DFT results

With r2SCAN+rVV10, we obtain for the reaction O-H* + TiF4 → O-TiF3* + HF (first ligand exchange) on α-cristobalite SiO2(101) with 4.9 single silanols per nm² (1.63 nm² cell) a slab HOMO energy vs. vacuum before reaction of -8.31 eV, an E_LUMO of the slab vs. vacuum (before the step) of -1.59 eV and a change in outward electric dipole moment per cell on forming the activated complex from the unreacted surface of -0.37 e Å.
With r2SCAN+rVV10, we obtain for the etch step (*Si)GeH2F + H(g) → *Si• + GeH3F(g) (H• breaking the last Ge-Si back bond, from the Ge side) on Si(111), with one H on each top Si atom (1.15 nm² cell) (remark: its k-points omit Γ, so the gap may be too wide) a slab HOMO energy vs. vacuum before the reaction step of -5.24 eV, an energy of the lowest unoccupied state of the initial slab, referenced to vacuum of -3.81 eV, a highest occupied energy level of the slab relative to vacuum after the reaction step and removal of any gaseous product of -5.06 eV and a lowest unoccupied orbital energy ε_LUMO of the slab relative to E_vac (post-step, any volatile product removed) of -3.95 eV.